DFT results

amorphous phase of InGaZnO4 (270 K/ps quench), O atom (bonded to 1 In, 1 Ga and 2 Zn; 3.17 Å from the defect) at an O vacancy (charge +2; the missing O was bonded to 2 In and 1 Zn; nearest metals Zn at 2.0 Å, In at 2.5 Å, In at 2.6 Å, Zn at 2.8 Å and Zn at 3.0 Å) by HSE06 on r2SCAN geometries (remark: such values missed their lab check; a learned potential made the glass; includes a lasting rearrangement of the glass; the sign means little, as η is near 1) → ¹⁷O quadrupolar coupling constant C_Q -2.36 MHz